Simulation summary

Compound & Space group & Case & Functional & Remark & Result \\
\hline
NPbScTi & P-6m2 & - & DFT (PBEsol) & - & atomic volume 16 Å3/atom \\
cadmium bromide & - & atomically thin sheet, in-plane uniaxial ε = -1%, ⊥ shortest lattice translation & DFT-LDA & - & CBM depth below vacuum 4.1 eV \\
Al7InAs8 & P-3m1 & on the lattice of Al7InP8 & DFT (PBEsol) & - & optical reflectance for 589 nm light 56.59 %; index of refraction n for 589 nm light 5.254; 589 nm extinction coefficient 3.049; index of refraction n for 193 nm light 0.959; 193 nm extinction coefficient 3.057 \\
CCl$_{3}$F$_{3}$Si & C2/m & - & BEEF-vdW & - & theoretical E$_{gap}$ 6.2 eV \\
C$_{3}$SnTi$_{4}$ & R-3m & - & r2SCAN meta-GGA & - & formation enthalpy -0.9 eV per atom \\
δ-tungsten mononitride & - & - & optB88-vdW & - & density of states N(E) averaged over approximately E$_{F}$ ± 0.2 eV 0.527 states/eV per atom; average v$_{F}$ 6.910 10⁵ m/s \\
Ti3Ag & Pm-3m & - & DFT (PBEsol) & - & frequency of the lowest Γ-point optical mode (negative values denote imaginary frequencies) 155.5 1/cm \\
CdFeSn$_{5}$ & Ama2 & - & PET-OMat-S (machine-learned potential) & - & formation enthalpy 0.1 eV per atom \\
Fe$_{5}$Ni$_{6}$Sn & C2/m & - & r2SCAN+rVV10 & doubtful: it includes the strain energy of another functional's geometry & formation enthalpy -0.1 eV per atom \\
URuGa5 & P4/mmm, No. 123 & uniaxially strained by +2.4% along [001] & DFT (PBEsol) & - & atomic volume 18 Å3/atom \\
PbRuO3 & P21/m & at 4 GPa & r2SCANh & - & theoretical lowest direct band-gap energy E$_{dir}$ 1.108 eV \\
NiPtRu$_{2}$Si$_{2}$ & P4/mmm & - & HSE06 hybrid DFT & - & atomic volume 13 Å3/atom \\
Ni$_{2}$Sc$_{2}$Zn & Immm & - & r2SCAN meta-GGA & - & lattice constant a 4.080 angstrom; lattice parameter b 5.151 angstrom; lattice parameter c 7.472 angstrom; density 5.767 g cm⁻³; mean NN distance 2.481 angstrom; shortest Ni–neighbor distance in the first coordination shell 2.348 angstrom \\
Ta3NbRu3Co & Amm2 & +1.5% shear strain between [100] and [001] & DFT (PBEsol) & doubtful: the average over energy may be far from the value at the Fermi level itself, and can even change the other way & density of states N(E) averaged over approximately E$_{F}$ ± 0.2 eV 0.926 states/eV per atom \\
Co$_{3}$FeV$_{2}$ & C2 & - & MS-B86bl & doubtful & density of states N(E) averaged over approximately E$_{F}$ ± 0.2 eV 1.006 states/eV per atom; spin polarisation of the electronic states near the Fermi level -21.84 %; maximum local spin moment 2.100 μ_B \\
Cd$_{3}$STe$_{2}$ & P3m1 & - & DFT (PBEsol) & - & elastic stiffness constant C$_{44}$ 11.66 GPa; Poisson's ratio (Voigt–Reuss–Hill average) 0.363; polycrystalline longitudinal sound velocity 3.382 km s⁻¹; isotropic aggregate V$_{S}$ 1.568 km s⁻¹; Debye temperature derived from elastic moduli 167.6 K \\